MoSi2Tc2 (I4mm, no. 107); PBEsol; net magnetic moment 0.00 μB/atom